First-principles data

| Formula | Symmetry | System | Functional | Remark | Result |
|---|---|---|---|---|---|
| c-indium oxide | - | Mg_{In}-N_{O} complex, charge +1, spin 1/2, on the In site with 6 O at a mean 2.19 Å, about C1 symmetry, nucleus: O with 1 N at 1.37 Å and 1 Mg at 2.12 Å, 1.37 Å from the atom with the most spin | HSE06 | - | isotropic hyperfine interaction with the oxygen-17 nucleus -25.1 MHz; axial component of the ¹⁷O hyperfine tensor, (A∥ − A_iso)/2 -41.9 MHz; ¹⁷O quadrupole coupling constant -11.3 MHz; EFG asymmetry parameter η 0.64; spin-up minus spin-down electron count in the atom's Voronoi cell 0.233 electrons; local s-channel spin population (PAW-sphere projection) 0.004 electrons |
| α-quartz silica | - | Irᵢ, charge +2, spin 1/2, about C1 symmetry, nucleus: O with 2 Si at 1.68 to 1.69 Å and 1 Ir at 2.07 Å, 2.07 Å from the atom with the most spin | PBEsol on HSE06 geometries | - | isotropic hyperfine interaction with the oxygen-17 nucleus -4.51 MHz; axial component of the ¹⁷O hyperfine tensor, (A∥ − A_iso)/2 -1.74 MHz; ¹⁷O quadrupole coupling constant 6.34 MHz; spin-up minus spin-down electron count in the atom's Voronoi cell 0.006 electrons |
| MgO (magnesium oxide) | #225 | Cu_{Mg}, charge 0, spin 1/2, about D4h symmetry, nucleus: O with 1 Cu at 2.03 Å and 5 Mg at 2.11 to 2.17 Å, 2.03 Å from the atom with the most spin, mean of 2 alike | PBEsol on HSE06 geometries | - | isotropic hyperfine interaction with the oxygen-17 nucleus -36.3 MHz; axial component of the ¹⁷O hyperfine tensor, (A∥ − A_iso)/2 -17.9 MHz; ¹⁷O quadrupole coupling constant -3.42 MHz; spin-up minus spin-down electron count in the atom's Voronoi cell 0.108 electrons |
| baddeleyite (zirconia) | - | F_{O}-Ga_{Zr} complex, charge -1, spin 1/2, on the O site with 3 Zr at a mean 2.09 Å, about C1 symmetry, nucleus: O with 2 Zr at 2.03 to 2.06 Å and 1 Ga at 2.07 Å, 2.07 Å from the atom with the most spin | HSE06 | this charge is never the stable one | isotropic hyperfine interaction with the oxygen-17 nucleus -38.2 MHz; axial component of the ¹⁷O hyperfine tensor, (A∥ − A_iso)/2 -5.67 MHz; ¹⁷O quadrupole coupling constant -1.17 MHz; EFG asymmetry parameter η 0.68; spin-up minus spin-down electron count in the atom's Voronoi cell 0.042 electrons; local s-channel spin population (PAW-sphere projection) 0.004 electrons |
| monoclinic HfO2 | P21/c | C on O's site next to Nb on Hf's site, charge +2, spin 1/2, on the O site with 3 Hf at a mean 2.08 Å, about C1 symmetry, nucleus: O with 1 Nb at 1.99 Å and 2 Hf at 2.12 to 2.20 Å, 2.59 Å from the atom with the most spin | PBEsol on HSE06 geometries | - | isotropic hyperfine interaction with the oxygen-17 nucleus -9.01 MHz; axial component of the ¹⁷O hyperfine tensor, (A∥ − A_iso)/2 -10.9 MHz; ¹⁷O quadrupole coupling constant -1.57 MHz; spin-up minus spin-down electron count in the atom's Voronoi cell 0.075 electrons |
| α-Al2O3 | R-3c | La on Al's site next to interstitial H, charge 0, spin 1/2, about C1 symmetry, nucleus: O with 3 Al at 1.86 to 1.92 Å, 1 H at 2.01 Å and 1 La at 2.49 Å, 2.01 Å from the atom with the most spin | DD-PBE0 on HSE06 geometries | this charge is never the stable one | isotropic hyperfine interaction with the oxygen-17 nucleus -52.8 MHz; axial component of the ¹⁷O hyperfine tensor, (A∥ − A_iso)/2 -13.3 MHz; ¹⁷O quadrupole coupling constant 2.99 MHz; spin-up minus spin-down electron count in the atom's Voronoi cell 0.072 electrons |
| monoclinic gallium oxide | - | Fe_{Ga}-Li_{Ga} complex, charge -1, spin 2, on the Ga site with 4 O at a mean 1.84 Å and the Ga site with 6 O at a mean 2.00 Å, about C1 symmetry, nucleus: O with 1 Fe at 1.70 Å, 1 Ga at 2.03 Å and 1 Li at 2.09 Å, 1.7 Å from the atom with the most spin | r2SCAN on HSE06 geometries | in a test radical the isotropic part was over 25% off the all-electron value | isotropic hyperfine interaction with the oxygen-17 nucleus -10.2 MHz; axial component of the ¹⁷O hyperfine tensor, (A∥ − A_iso)/2 10.2 MHz |
| hexagonal lanthanum oxide | #164 | F_{O}-V_{La} complex, charge -3, spin 1/2, on the O site with 4 La at a mean 2.39 Å, about Cs symmetry, nucleus: O with 4 La at 2.33 to 2.43 Å, 2.43 Å from the atom with the most spin, mean of 2 alike | DD-PBE0 on HSE06 geometries | - | isotropic hyperfine interaction with the oxygen-17 nucleus -2.07 MHz; axial component of the ¹⁷O hyperfine tensor, (A∥ − A_iso)/2 -3.79 MHz; ¹⁷O quadrupole coupling constant 1.01 MHz; spin-up minus spin-down electron count in the atom's Voronoi cell 0.070 electrons |